Calculated properties

crystal & system & theory & remark & log10 of the reverse rate constant in s⁻¹ (250 °C) & log10 of the reaction probability per collision (250 °C) \\
\hline
clean (0001) facet of Ru & reaction HfCl4 → HfCl3* + Cl* at a full inhibitor layer of thiophene (bound by thiophene → C4H4S*; 2.5 per nm²), less one molecule per cell,, 1.57 nm² surface unit cell, gas-phase pressure of 10 Pa & transition-state theory on rev-vdW-DF2//r²SCAN+rVV10 & not checked against measurements; an unconfirmed saddle; with estimated vibrations & 11.0 & 0.0 \\